Simulation summary

low quartz (silica), complex formed by substitutional S on the O site and substitutional As on the Si site, charge 0, spin 1/2, about C1 symmetry, nucleus: As with 3 O at 1.75 to 1.79 Å and 1 S at 2.34 Å, part of the defect, 2.34 Å from the atom with the most spin; PBEsol on HSE06 geometries; quadrupole coupling constant e²qQ/h of ⁷⁵As: -91.2 MHz; local spin population from Voronoi analysis: 0.268 electrons
amorphous In-Zn-O with In:Zn = 1:1, O atom (neighbours In at 2.08 Å (which has 5 O), In at 2.12 Å (6 O), In at 2.12 Å (6 O)), defect-free, melt-quenched sample 5, broadened by 1 eV, energy scale aligned to the experimental peak of ZnO; r²SCAN with a full core hole (remark: such values missed their lab check; a learned potential made the glass); E$_{onset}$ (O K-edge, σ = 0.25 Mb): 531.20 eV; normalized first moment of the O K-edge XAS spectrum over 528–548 eV: 537.81 eV; position of the 1st of 2 absorption peaks at the O K edge: 533.2 eV; O K-edge XAS peak position (peak 2 of 2): 537.1 eV
amorphous In-Zn-O with In:Zn = 2:1, O atom (bonded to 3 In and 1 Zn at 1.96 to 2.37 Å), pristine, quenched model 6; DFT-r2SCAN (remark: such values missed their lab check; a learned potential made the glass); ¹⁷O C_Q: 4.03 MHz; quadrupole asymmetry parameter η: 0.21
an O vacancy in amorphous In-Si oxide (In:Si = 14:1), mean over sites, Fermi level at the conduction band minimum, against ½O2; HISS (remark: a learned potential made the glass; not checked against measurements; some of its traps are shallow in r2SCAN, and may ionise in a larger cell); energy of formation for charge state 0: 3.89 eV
anatase TiO$_{2}$:In,Mo (2 In and 1 Mo at Ti sites, 16-formula-unit cell), lowest-energy configuration found, zero stress, space group C2; DD-PBE0 on r²SCAN+rVV10 geometries (remark: not checked against measurements); calculated VBM–CBM gap: 3.5 eV
Ni(CO)$_{4}$_ad on the NiAl(110) facet terminated by both Al and Ni and already bearing CH$_{3}$ at a surface density of 5.3 nm⁻², supercell area of 0.94 nm²; rev-vdW-DF2 (remark: this method missed its lab check on clean surfaces); ΔE$_{ads}$ (negative for stable adsorption): -1.66 eV; shift in adsorption energy vs. the clean surface (positive if weaker): 0.07 eV
amorphous In-Zn-O with In:Zn = 1:3, O atom (bonded to 2 In and 1 Zn; 2.60 Å from the defect) at an O vacancy holding one H (charge +1; as H on metal; the missing O was bonded to 3 In and 1 Zn; nearest metals In at 2.0 Å, In at 2.3 Å, Zn at 2.6 Å, In at 2.7 Å and In at 3.6 Å); HSE06 on r²SCAN geometries (remark: such values missed their lab check; a learned potential made the glass); ¹⁷O C_Q: -3.12 MHz
wurtzite AlN (P63mc), Mg on Al's site next to Si on Al's site, charge 0, atom: Si with 4 N at 1.73 to 1.79 Å, part of the defect; HSE06 ΔSCF on r²SCAN geometries (remark: such values missed their lab check; the frozen core may make Si's shifts 10 to 20% too large); Si 2p binding energy minus that of silicon substituting for aluminum in charge state +1: -0.64 eV
ruthenium aluminide (Pm$\bar{3}$m, no. 221), vacancy-mediated migration of Zr, on the Al sublattice, in a pair with one Al vacancy; PBEsol on r²SCAN geometries (remark: not checked against measurements; a structure wasn't relaxed in its final electronic state; an upper bound; activation energies built on it missed their lab check); 3D migration barrier: 3.31 eV; highest saddle-point energy for solute jumps, relative to the most stable solute–vacancy pair: 3.17 eV
hexafluorobutadiene adsorbed on bare MgO(100), coverage 0.71 × 10¹⁴ cm⁻², molecular state; HSE06-D3//r²SCAN+rVV10 (remark: not checked against measurements; at best metastable, as a reacted form is lower in r2SCAN+rVV10); binding energy to the surface (negative if bound): -1.08 eV
breaking of the Ge-Si bond in a cluster model of SiGe, Ge(SiH$_{3}$)(OH)$_{2}$-SiH$_{3}$, on reaction with OH⁻ in the aqueous phase, extra explicit waters: 6, etchant: 1 M, mechanism: associative; ωB97M-V/SMD//B3LYP-D4 (remark: this method missed its lab check); Gibbs free energy of the reactant complex relative to the separated reactants at 25 °C: 2.4 kJ/mol; ΔG(separated reactants → TS1) for Ge-O formation with 2 H transfers at 25 °C: 26.5 kJ/mol; relative Gibbs energy of intermediate 1 (adduct, 25 °C, separated reactants = 0): 17.4 kJ/mol; free energy of the second transition state (Ge–Si bond breaking) relative to the isolated reactants at 25 °C: 68.3 kJ/mol; G(INT2) − G(separated reactants) at 25 °C (bond broken, new group on the center): 59.3 kJ/mol; ΔG(separated reactants → H-transfer TS3) at 25 °C: 69.6 kJ/mol
Y_Ru substitutional defect in amorphous Ru$_{70}$Ta$_{30}$, averaged over the different sites; RPBE on r²SCAN geometries (remark: not checked against measurements; a learned potential made the glass; some hops differ from the host atom's; only 1 site gave a value; sites were chosen for an easy hop of the host's atom); vacancy binding energy, E$_{b}$, with a neighbouring Ru vacancy (positive if attractive): 2.01 eV
F-43m InSb containing 4.5×10²⁰ cm⁻³ of Ga_In defects (3.12% of In sites), regular array of uncharged dopant atoms, r2SCAN+rVV10-optimized cell of the undoped host, spin-orbit effects omitted; TASK on r²SCAN geometries (remark: not checked against measurements); electron–dopant scattering potential (rms matrix element × cell volume) for states 0.83 Å⁻¹ apart and 0.74 eV from the band edge: 90 eV Å³
threefold-coordinated Ga atom with one dangling bond and three As neighbours, near the interface between Al$_{2}$O$_{3}$ and In$_{0.5}$Ga$_{0.5}$As(110), 1.2 Å into the In0.5Ga0.5As from interface 1, the upper (110) face of In0.5Ga0.5As against Al2O3, total charge +1, reaction: Ga-H → bare Ga + H in a nearby bond; DFT-r2SCAN (remark: one path at one site in one model; the bonds that change differ from those named; only H's modes are counted; not checked against measurements); change in forward barrier height due to zero-point energy, for hydrogen: -0.066 eV; zero-point energy correction to the forward activation energy, with deuterium: -0.047 eV; ΔZPE of the reverse barrier with hydrogen: -0.066 eV; ΔE$_{ZPE}$,rev (D): -0.047 eV; zero-point vibrational energy (ZPVE) correction to the energy of reaction, with H: 0.000 eV; ZPE(final state) − ZPE(initial state), D isotope: 0.000 eV
aqueous-phase ligand substitution step [WO$_{4}$]²⁻ + C$_{3}$H$_{6}$O$_{3}$ ⇄ [WO$_{3}$(C$_{3}$H$_{4}$O$_{3}$)]²⁻ + H$_{2}$O, ligand, in any protonation state: L-lactate; ωB97M-V/SMD//B3LYP-D4 with no outer waters (remark: not checked against measurements, and ωB97M-V/SMD's mean absolute error on binding constants is 9.3 log units); logarithmic equilibrium constant log K at 25 °C: 7.3; standard Gibbs free energy of reaction at 25 °C: -41.6 kJ/mol
amorphous phase of In-Ga-Zn-O with 3:1:1 cation stoichiometry, O atom (bonded to 1 In and 2 Zn; 2.89 Å from the defect) at interstitial H (charge -1; as H on metal; nearest metals In at 1.8 Å, In at 2.0 Å, Ga at 3.2 Å, Zn at 3.3 Å and Ga at 3.5 Å); DFT-r2SCAN (remark: such values missed their lab check; a learned potential made the glass; usually not the lowest form at this charge); ¹⁷O C_Q: 4.91 MHz; quadrupole asymmetry parameter η: 0.49